DFT results

At the RPA@r²SCAN level, Cd3HgS4 (Pm-3m) (remark: doubtful: the cell and its end members may not have kept one structure) shows an enthalpy of mixing ΔH_mix from the Fm-3m end members CdS and HgS of 7.578 meV atom⁻¹.

According to RPA@r²SCAN, CdHgS2 (P4/mmm) has an enthalpy of mixing ΔH_mix from the Fm-3m end members CdS and HgS of 10.74 meV atom⁻¹.